{"compound": "isolated neutral Se–Pt diatomic system", "system": "state: lowest found, ratio: interaction energy / unscreened nuclear repulsion energy", "method": "scalar-relativistic r²SCAN", "remark": "not checked against measurements", "interatomic screening function at 0.8 Å separation": 0.0116, "interatomic screening function at 0.9 Å separation": 0.00803, "interatomic screening function at 1 Å separation": 0.00553}